{"compound": "monoclinic Sc2Al2GeO8", "space_group": "C2/m", "method": "LDA", "remark": "doubtful: it includes the strain energy of another functional's geometry", "excess enthalpy over a mechanical mixture of C2/m Al4GeO8 and C2/m Sc4GeO8 [meV atom⁻¹]": 42.56}
{"compound": "rhombohedral Pb3Bi2Se6", "space_group": "R-3m", "method": "LAK", "CBM effective mass [m0]": 0.24}